Simulation summary

MACE-MPA-0 (machine-learned potential) gives Na3H6AsO7 (R3) a lowest optical-branch frequency at the BZ center (negative for an imaginary mode) of 112.4 1/cm.
PBE predicts that scheelite-type NaReO4 has a polycrystalline shear modulus in the Voigt-Reuss-Hill approximation of 8.91 GPa, a Young's modulus E in the Hill approximation of 23.71 GPa, an elastic stiffness constant C11 of 40.74 GPa, an elastic stiffness constant C12 of 6.60 GPa and an elastic stiffness constant C13 of 19.63 GPa.
PBE predicts that TlInClBr (P4mm) (+2% uniaxial strain along [001], other dimensions held) has a theoretical energy band gap of 1.9 eV.
PBEsol gives Ba2FeNbO6 (P4/mmm) (+3% biaxial strain in the (001) plane, other dimensions held) (remark: not the ground state) a DOS near EF (about ±0.2 eV) of 0.249 states/eV per atom, a degree of spin polarisation around EF of -42.54 %, a highest spin moment of any atom of 3.549 Bohr magnetons, an E(ε) − E(0) of 24.05 meV per atom and an average in-plane stress (tensile positive) of 9.776 GPa.